PdPt5Sb2 in Pbam
functional: DFT (r2SCAN)
ΔH$_{f}$: -0.19 eV per atom

Rb$_{2}$PuBr$_{4}$Cl$_{2}$ in C2/m, no. 12
functional: r2SCAN+rVV10
ΔH$_{f}$: -1.99 eV per atom

Sr$_{4}$Au$_{9}$Ga$_{13}$ in P-6m2, no. 187
functional: DFT (r2SCAN)
ΔH$_{f}$: -0.53 eV per atom

Tl2PuO2F4 in C2/m
functional: r2SCAN+U
ΔH$_{f}$: -2.53 eV per atom

Sr2CaGa2 in R-3m
functional: DFT (r2SCAN)
ΔH$_{f}$: -0.38 eV per atom

Ti2InN in R3m
functional: DFT (r2SCAN)
ΔH$_{f}$: -1.19 eV per atom

Zr2RhSi in Amm2
functional: DFT (r2SCAN)
ΔH$_{f}$: -0.88 eV per atom

CeTcSi in Pnma
functional: DFT (r2SCAN)
ΔH$_{f}$: -0.65 eV per atom

Cu$_{5}$NiS$_{4}$ in Pmmn, no. 59
functional: DFT (r2SCAN)
ΔH$_{f}$: -0.23 eV per atom

Ba$_{12}$In$_{3}$O$_{4}$ in Im-3, no. 204
functional: r2SCAN+rVV10
ΔH$_{f}$: -1.41 eV per atom

MnP4O11 in P-1
functional: r2SCAN+U
ΔH$_{f}$: -2.35 eV per atom

La2Ni3RhAs4 in P-4m2
functional: DFT (r2SCAN)
ΔH$_{f}$: -0.95 eV per atom

CrVO2Cl2 in Pmm2
functional: r2SCAN+U+rVV10
ΔH$_{f}$: -2.01 eV per atom

K$_{3}$PdCl$_{5}$ in P4/mbm, no. 127
functional: r2SCAN+rVV10
ΔH$_{f}$: -1.77 eV per atom

A-site-ordered perovskite Mn$_4$Cu$_3$SmO$_{12}$
functional: r2SCAN+U
ΔH$_{f}$: -1.86 eV per atom

RbKOsF$_{6}$ in P312, no. 149
functional: DFT (r2SCAN)
ΔH$_{f}$: -2.47 eV per atom